Simulation summary

Task: estimate the PBEsol result for Li4In2Al2Se3S5 (space group P1) (+1% biaxial strain in the (100) plane).
Answer: length of lattice vector a 6.714 Å, lattice parameter b 6.832 Å, c 8.179 Å, ρ 3.276 g/cm3, nearest-neighbor distance averaged over all atoms 2.361 Å and shortest center-to-vertex distance in the Al coordination polyhedron 2.260 Å